First-principles data

HSE06 without spin-orbit coupling, at 300 K gives Ra2HfO4 (I4/mmm) (carriers: holes) a density-of-states mass of the holes in HSE06 without spin-orbit coupling of 3.40 mₑ.